Simulation summary

Task: estimate the r2SCAN+rVV10 result for alpha-Ti(HPO4)2·H2O.
Answer: separation between the self-trapped electron level and the bottom of the conduction band 1.81 eV, electron self-trapping energy 0.83 eV and energy level below the CBM of an electron self-trapped on Ti 1.81 eV

Q: What does r2SCAN give for an interstitial He atom (He_{i}) in hexagonal Ca3MnN3 (P63/m, No. 176)?
A: The interstitial helium binding energy is -0.36 eV, the ΔV on adding one He atom is 1.5 Å^3 and the M_tot(host cell + one He atom) − M_tot(host cell) is 0.00 Bohr magnetons.

Q: What does r2SCAN+rVV10 give for orthorhombic Ba4Sb2Te (Pnma, No. 62)?
A: The magnetization M is 0.00 μB/atom.

Q: What does G0W0 with the Bethe-Salpeter equation (from r2SCAN) give for tetragonal CaSiO3 perovskite (I4/mcm, No. 140)?
A: The calculated optical energy gap from BSE on top of G0W0 is 6.89 eV, the lowest direct exciton energy (G0W0+BSE) is 6.89 eV and the calculated exciton binding energy included in the optical gap is 0.36 eV.

Q: What does r2SCAN+rVV10 give for triclinic Ag7Te4 (P1, No. 1)?
A: The volumetric mass density is 8.21 g/cm³, the energy above the convex hull of competing phases is 21 meV atom⁻¹, the cohesive energy per atom is 2.98 eV/atom and the N(E_F) is 0.39 per eV per atom.

Q: What does DD-RSH-CAM with spin-orbit coupling give for tetragonal RbCdAs (P4/nmm, No. 129)?
A: The calculated lowest direct band-to-band transition energy minus band gap in DD-RSH-CAM is 0.06 eV.

Q: What does r2SCAN+rVV10 give for hexagonal Al2(TeO3)3 (P63/m, No. 176)?
A: The ΔE_f is -1.90 eV/atom.

Task: estimate the r2SCAN result for monoclinic Bi3Ga5O12 (Pm, No. 6).
Answer: magnetization M 0.00 μB/atom

Task: estimate the r2SCAN result for orthorhombic NiGa2 (Immm, No. 71).
Answer: shear modulus 61 GPa and modulus of elasticity 156 GPa

Task: estimate the HSE06 result for NaLi2Ge3SeS5 (P-1).
Answer: ΔE_f -0.78 eV/atom

Task: estimate the r2SCAN+U result for a triclinic NiFeTi2O6(101) slab (P-1, No. 2) (on: cation) (remark: with the H2O split).
Answer: energy change upon H2O adsorption on a metal or metalloid ion -1.41 eV and CO adsorption energy minus H2O adsorption energy on a metal/metalloid cation 0.74 eV

Q: What does r2SCAN give for a cubic ordered CoGa0.5Al0.5(211) slab (Fm-3m, No. 225)?
A: The WF is 4.39 eV.

Q: What does r2SCAN give for hexagonal InHf4N3 (P63/mmc, No. 194)?
A: The volumetric mass density is 12.79 g/cm³, the energy above the convex hull of competing phases is 6 meV atom⁻¹, the cohesive energy per atom is 6.80 eV/atom and the N(E_F) is 0.22 per eV per atom.

Q: What does r2SCAN give for Ti3NbN4 (Cmmm)?
A: The atomic volume is 9.8 Å³/atom.

Task: estimate the r2SCAN result for tetragonal La3ThNb8Al16 (I4/mmm, No. 139).
Answer: atomic volume 19.4 Å³/atom

Task: estimate the r2SCAN result for cubic CsK2 (Fd-3m, No. 227).
Answer: B_0 3 GPa